Simulation summary

monoclinic Sb2 Se5 [C2/c]; r2SCAN meta-GGA; lowest optical phonon at the zone centre (negative if imaginary): 25.95 cm⁻¹
B2 NiAl, under uniaxial strain of +2% in the [110] direction, other dimensions fixed; EAM (force field); lowest optical phonon at the zone centre (negative if imaginary): 302.5 cm⁻¹
rhombohedral V-Mo compound V6Mo [R-3], (0001) biaxial strain, ε = -3%; MACE-MPA-0 (machine-learned potential); lowest optical phonon at the zone centre (negative if imaginary): 161.8 cm⁻¹
LaInTe [P4/nmm]; r2SCAN meta-GGA; lowest optical phonon at the zone centre (negative if imaginary): 39.35 cm⁻¹
tetragonal Mg-Cu-Zn compound MgCuZn2 [I4/mmm]; DFT (PBEsol); lowest optical phonon at the zone centre (negative if imaginary): 117.8 cm⁻¹
half-Heusler VCoGe; optB86b-vdW; lowest optical phonon at the zone centre (negative if imaginary): 251.1 cm⁻¹
cubic manganese cobalt bismuth antimonide (Mn4Co4BiSb3) [P-43m]; DFT (PBEsol); lowest optical phonon at the zone centre (negative if imaginary): 88.92 cm⁻¹
In2NAs [P3m1]; PET-OMat-S (machine-learned potential); lowest optical phonon at the zone centre (negative if imaginary): 23.05 cm⁻¹